{"formula": "Y2O3 (yttria)", "sg": "R-3c", "case": "(0001) face, d_slab = 5.1 Å", "xc": "PET-MAD-S 1.6 (machine-learned potential)", "surface formation energy [J/m2]": 1.55, "experiment": "Y2O3 (cubic, Ia-3): mean surface energy = 1.66 J/m² (surface enthalpy)"}
{"formula": "L12 ScAl3", "sg": "Pm-3m", "case": "(111) surface, 11.8 Å film", "xc": "DFT (LDA)", "remark": "doubtful: it includes the strain energy of another functional's geometry", "surface formation energy [J/m2]": 1.46}
{"formula": "CdSnP2 (cadmium tin phosphide)", "sg": "P3m1", "case": "(11-20) face, d_slab = 4.1 Å", "xc": "PET-OMat-S (machine-learned potential)", "surface formation energy [J/m2]": 0.36}
{"formula": "WSiC2", "sg": "P3m1", "case": "(11-20) face, d_slab = 6.2 Å", "xc": "DFT (LDA)", "remark": "doubtful: it includes the strain energy of another functional's geometry", "surface formation energy [J/m2]": 2.45}